First-principles data

1. Cu₂ZnSiSe₂S₂ [Fmm2]: DFT (r2SCAN) n-type DOS effective mass 0.20 m_0, effective DOS Nc (T = 300 K) 2.2e+18 cm^-3, E_CB2 − E_CB1 0.77 eV, effective mass of holes 0.77 m_0, mdh* 1.3 m_0, hole effective density of states (Nv) at 300 K 3.8e+19 cm^-3
2. sodium lithium bromide NaLiBr₂ [I-42d]: r²SCAN+rVV10 n-type DOS effective mass 0.40 m_0, effective DOS Nc (T = 300 K) 6.4e+18 cm^-3, E_CB2 − E_CB1 1.22 eV, effective mass of holes 3.1 m_0, mdh* 3.9 m_0, hole effective density of states (Nv) at 300 K 1.9e+20 cm^-3
3. pyrochlore Hg₂Mn₂SF₆: r²SCAN+U n-type DOS effective mass 0.43 m_0, effective DOS Nc (T = 300 K) 7.1e+18 cm^-3, separation between the lowest conduction band and the next one of the same spin 2.42 eV, effective mass of holes 3.3 m_0, mdh* 5.2 m_0, hole effective density of states (Nv) at 300 K 3e+20 cm^-3
4. NdTeO3Br [P4/nmm]: r²SCAN+rVV10 n-type DOS effective mass 0.36 m_0, effective DOS Nc (T = 300 K) 5.4e+18 cm^-3, E_CB2 − E_CB1 0.53 eV, effective mass of holes 1.6 m_0, mdh* 6.7 m_0, hole effective density of states (Nv) at 300 K 4.4e+20 cm^-3
5. rubidium thallium fluoride Rb₅TlF₆ [C2/m]: DFT (r2SCAN) n-type DOS effective mass 1.5 m_0, effective DOS Nc (T = 300 K) 4.6e+19 cm^-3, E_CB2 − E_CB1 0.39 eV, effective mass of holes 8.7 m_0, mdh* 12 m_0, hole effective density of states (Nv) at 300 K 1.1e+21 cm^-3
6. La2HfO5 [Pnma]: DFT (r2SCAN) n-type DOS effective mass 0.60 m_0, effective DOS Nc (T = 300 K) 1.2e+19 cm^-3, E_CB2 − E_CB1 0.34 eV, effective mass of holes 4.1 m_0, mdh* 9.0 m_0, hole effective density of states (Nv) at 300 K 6.8e+20 cm^-3
7. Ag₂Se (silver selenide) [P4/nmm]: r²SCAN+rVV10 n-type DOS effective mass 0.27 m_0, effective DOS Nc (T = 300 K) 3.4e+18 cm^-3, E_CB2 − E_CB1 0.70 eV, effective mass of holes 0.41 m_0, mdh* 0.72 m_0, hole effective density of states (Nv) at 300 K 1.5e+19 cm^-3 [measured: Ag2Se (P212121): hole mass = 0.54 m_e]
8. Li2SmSbSe4 [P2/m]: DFT (r2SCAN) n-type DOS effective mass 0.60 m_0, effective DOS Nc (T = 300 K) 1.2e+19 cm^-3, E_CB2 − E_CB1 0.58 eV, effective mass of holes 0.32 m_0, mdh* 0.39 m_0, hole effective density of states (Nv) at 300 K 6.1e+18 cm^-3